{"formula": "α-PbO2-structured TiO2 with 2 Ti replaced by In and 2 O replaced by F in a cell of 8 formula units", "case": "lowest-energy arrangement identified, zero stress, space group P-1", "xc": "r2SCAN+rVV10", "remark": "not checked against measurements; the α-PbO2-type cell's phonons weren't tested", "mean bond distance around Ti [Å]": 1.924, "effective number of nearest neighbors around Ti": 5.2, "mean bond distance around In [Å]": 2.145, "effective number of nearest neighbors around In": 5.8}
{"formula": "Si-doped Σ9 (114)[1-10] symmetric tilt grain boundary of fcc Ir", "case": "substituted for the most compressed Ir atom, one solute atom per 1.25 nm² of grain boundary", "xc": "r2SCAN meta-GGA", "remark": "this method missed its lab check", "energy of the segregated solute minus that of the solute on a substitutional site in bulk Ir [eV]": 0.00}
{"formula": "amorphous Al2O3 with a surface OH concentration of 7.2 × 10¹⁴ cm⁻²", "case": "etch step *Al + *OH + HF(g) + H2O(g) → *Al-F + H2O(g) + H2O(g) (HF turning OH into H2O, with H2O as the proton's relay), 1.11 nm² surface cell", "xc": "r2SCAN+rVV10", "remark": "one patch of a glass that a learned potential made; the surface is metastable, as it has a lower form", "Bader atomic charge of the reacting aluminum atom in the transition-state structure [e]": 2.58, "Bader atomic charge of the reacting fluorine atom in the transition-state structure [e]": -0.80}
{"formula": "HfO2 on the In-terminated (001) face of InAs", "case": "Hf atom (bonded to 5 O at 1.94 to 2.11 Å; 2.0 Å into the amorphous HfO2 from the interface) in a stack", "xc": "HSE06 hybrid DFT", "remark": "one small model of the interface", "net charge on Hf from ground-state IAO population analysis [e]": 1.53}